Within r2SCAN+SOC, p-type carriers in tetragonal DyIrSi₃ [I4mm] (remark: The undoped crystal's own electrons and holes change the coefficient by 10 μV/K or more up to 10²¹ per cm³ at 300 K, up to 10²¹ at 600 K and up to 10²¹ at 900 K, and the second set's often at heavier doping and lower temperature too. Those values hang on the overlap, and on giving electrons and holes the same relaxation time. In the DFT code and without spin-orbit coupling, HSE06 gives these bands no gap) is found to have a Seebeck coefficient S at T = 300 K and doping concentration 1e+18 cm⁻³ of 2 μV/K, a Seebeck coefficient S at T = 300 K and doping concentration 1e+19 cm⁻³ of 2 μV/K, a Seebeck coefficient S at T = 300 K and doping concentration 1e+20 cm⁻³ of 2 μV/K and a Seebeck coefficient S at T = 300 K and doping concentration 1e+21 cm⁻³ of 3 μV/K.
Within r2SCAN+SOC, p-type carriers in monoclinic Ba₂ZnBiP [P2₁/m] (remark: The undoped crystal's own electrons and holes change the coefficient by 10 μV/K or more up to 10¹⁸ per cm³ at 600 K and up to 10¹⁹ at 900 K, and the second set's often at heavier doping and lower temperature too. Those values hang on the gap, and on giving electrons and holes the same relaxation time. r2SCAN usually makes a gap too narrow. HSE06 gives these bands a gap of 0.64 eV) is found to have a Seebeck coefficient S at T = 300 K and doping concentration 1e+18 cm⁻³ of 348 μV/K, a Seebeck coefficient S at T = 300 K and doping concentration 1e+19 cm⁻³ of 169 μV/K and a Seebeck coefficient S at T = 300 K and doping concentration 1e+20 cm⁻³ of 63 μV/K.
Electrons in beta-SnS [Cmcm] was studied in HSE06+SOC, where its Seebeck coefficient S at T = 300 K and doping concentration 1e+18 cm⁻³ equals -360 μV/K, its Seebeck coefficient S at T = 300 K and doping concentration 1e+19 cm⁻³ equals -173 μV/K and its Seebeck coefficient S at T = 300 K and doping concentration 1e+20 cm⁻³ equals -49 μV/K.
Within r2SCAN+SOC, CB electrons in cubic CaTa₂O₆ is found to have a Seebeck coefficient S at T = 300 K and doping concentration 1e+18 cm⁻³ of -503 μV/K, a Seebeck coefficient S at T = 300 K and doping concentration 1e+19 cm⁻³ of -308 μV/K, a Seebeck coefficient S at T = 300 K and doping concentration 1e+20 cm⁻³ of -141 μV/K and a Seebeck coefficient S at T = 300 K and doping concentration 1e+21 cm⁻³ of -49 μV/K.
P-type carriers in monoclinic CdSiAsP [Cc] was studied in r2SCAN+SOC, where its Seebeck coefficient S at T = 300 K and doping concentration 1e+18 cm⁻³ equals 376 μV/K, its Seebeck coefficient S at T = 300 K and doping concentration 1e+19 cm⁻³ equals 201 μV/K, its Seebeck coefficient S at T = 300 K and doping concentration 1e+20 cm⁻³ equals 108 μV/K and its Seebeck coefficient S at T = 300 K and doping concentration 1e+21 cm⁻³ equals 76 μV/K.
Within r2SCAN+SOC, p-type carriers in tetragonal ThNBr [P4/nmm] is found to have a Seebeck coefficient S at T = 300 K and doping concentration 1e+18 cm⁻³ of 703 μV/K, a Seebeck coefficient S at T = 300 K and doping concentration 1e+19 cm⁻³ of 504 μV/K, a Seebeck coefficient S at T = 300 K and doping concentration 1e+20 cm⁻³ of 307 μV/K and a Seebeck coefficient S at T = 300 K and doping concentration 1e+21 cm⁻³ of 119 μV/K.
CB electrons in monoclinic La₂Be₂O₅ [C2/c] was studied in HSE06+SOC, where its Seebeck coefficient S at T = 300 K and doping concentration 1e+18 cm⁻³ equals -654 μV/K, its Seebeck coefficient S at T = 300 K and doping concentration 1e+19 cm⁻³ equals -456 μV/K, its Seebeck coefficient S at T = 300 K and doping concentration 1e+20 cm⁻³ equals -262 μV/K and its Seebeck coefficient S at T = 300 K and doping concentration 1e+21 cm⁻³ equals -91 μV/K.
Within HSE06, p-type carriers in tetragonal NdAsO₄ [I4₁/a] is found to have a Seebeck coefficient S at T = 300 K and doping concentration 1e+18 cm⁻³ of 759 μV/K, a Seebeck coefficient S at T = 300 K and doping concentration 1e+19 cm⁻³ of 561 μV/K, a Seebeck coefficient S at T = 300 K and doping concentration 1e+20 cm⁻³ of 364 μV/K and a Seebeck coefficient S at T = 300 K and doping concentration 1e+21 cm⁻³ of 179 μV/K.